Simulation summary

[DFT-PBEsol] CaCu5 in #191: ρ_0 × λ (∥ c) = 6.635 10⁻¹⁶ Ω m²
[DFT-PBE] hexagonal close-packed zinc: ρ_0 × λ (∥ c) = 7.693 10⁻¹⁶ Ω m²
[DFT-PBEsol] Au2CuIn in #156, on the lattice of Au2AgIn: ρ_0 × λ (∥ c) = 12.59 10⁻¹⁶ Ω m²
[DFT-PBEsol] LiGaAl in #194: ρ_0 × λ (∥ c) = 6.252 10⁻¹⁶ Ω m²
[DFT-PBEsol] rutile rhodium dioxide: ρ_0 × λ (∥ c) = 11.83 10⁻¹⁶ Ω m²
[DFT-PBEsol] TiZr2N3 in #164, on the lattice of HfZr2N3: ρ_0 × λ (∥ c) = 7.779 10⁻¹⁶ Ω m²
[DFT-PBEsol] YTiSn in #129: ρ_0 × λ (∥ c) = 40.81 10⁻¹⁶ Ω m², Poisson's ratio from the Hill-averaged bulk and shear moduli = 0.306
[DFT-PBEsol] L12 YIn3, -4.5% biaxial strain in the (001) plane, other dimensions held: ρ_0 × λ (∥ c) = 12.69 10⁻¹⁶ Ω m², energy relative to the unstrained structure = 52.99 meV/atom, average in-plane stress (σ_xx + σ_yy)/2 (tensile > 0) = -8.591 GPa
[DFT-r2SCAN] TaN in P-62m, at 3 GPa: ρ_0 × λ (∥ c) = 39.08 10⁻¹⁶ Ω m²
[DFT (LDA)] CoRuAl2 in #123, 1 + 1 superlattice: ρ_0 × λ (∥ c) = 10.28 10⁻¹⁶ Ω m²
[DFT-r2SCAN] hexagonal close-packed magnesium: ρ_0 × λ (∥ c) = 10.09 10⁻¹⁶ Ω m²
[DFT-r2SCAN] hexagonal WC in P-6m2: ρ_0 × λ (∥ c) = 31.91 10⁻¹⁶ Ω m²
[DFT-PBEsol] Y2C (diyttrium carbide) in #166, at 3 GPa (remark: doubtful): ρ_0 × λ (∥ c) = 26.23 10⁻¹⁶ Ω m²
[DFT-r2SCAN] hcp silver, started as hcp: ρ_0 × λ (∥ c) = 8.784 10⁻¹⁶ Ω m²
[DFT-r2SCAN] AlB2-type ZrB2 in P6/mmm, at 5 GPa: ρ_0 × λ (∥ c) = 23.79 10⁻¹⁶ Ω m²
[PW91] B32 lithium aluminide, -1.5% uniaxial strain along [111]: ρ_0 × λ (∥ c) = 48.42 10⁻¹⁶ Ω m², energy relative to the unstrained structure = 1.267 meV/atom, uniaxial stress σ (positive in tension) = -1.775 GPa
[DFT-PBEsol] AgAl4 in #87: ρ_0 × λ (∥ c) = 5.972 10⁻¹⁶ Ω m²
[DFT-PBEsol] Hf2Ge in #140: ρ_0 × λ (∥ c) = 10.20 10⁻¹⁶ Ω m²
[DFT-PBEsol] C15 ZrZn2 in #227, -3% uniaxial strain along [001], other dimensions held: ρ_0 × λ (∥ c) = 9.894 10⁻¹⁶ Ω m², energy relative to the unstrained structure = 9.304 meV/atom, uniaxial stress σ (positive in tension) = -6.567 GPa